DFT results

## amorphous SiO2 with 4.1 OH per nm², reaction O-[C3H9Si]* + Ru(acac)3 → O-Ru(acac)2* + [C3H9Si]acac (Ru(acac)3 = tris(acetylacetonato)ruthenium) at a full inhibitor layer of (dimethylamino)trimethylsilane (bound by SiMe3(NMe2) + H* → SiC3H9* + C2H7N; 2.8 per nm²), less one molecule per cell,, 1.45 nm² cell
r2SCAN+rVV10 results
remark: one patch of a glass that a learned potential made; the slab has a lower form
net Bader charge of the reacting Si atom at the TS: 3.01 e
net Bader charge of the reacting Ru atom at the TS: 1.67 e